{"formula": "CsNa2Bi", "sg": "No. 59", "case": "neutral missing Na atom (VNa), vs. pure elements, 32 atoms/cell", "xc": "r2SCAN", "energy of formation [eV]": 1.24}